Simulation summary

PBEsol run on Ca2HfZrSbP3 in Pm finished: density of states within about 0.4 eV of the Fermi level = 0.223 states/eV per atom, shear modulus (Hill average) = 46.59 GPa, Young's modulus (Hill average) = 116.7 GPa, highest zone-centre vibration of the computed cell = 319.1 cm⁻¹, energy of mixing from Ca2HfZrSb4 and Ca2HfZrP4 in the P2/m structure = 40.43 meV/atom, Poisson's ratio (Hill average) = 0.252
PBEsol run on Ti₂WAl₃ in P2/m, No. 10 finished: density of states within about 0.4 eV of the Fermi level = 0.603 states/eV per atom, highest zone-centre vibration of the computed cell = 363.8 cm⁻¹
optB88-vdW run on ZrTiV₄Mo₆ in C2/m, No. 12 finished: density of states within about 0.4 eV of the Fermi level = 1.059 states/eV per atom
LDA run on CaNiOS in Cmc2₁, No. 36 finished: density of states within about 0.4 eV of the Fermi level = 0.886 states/eV per atom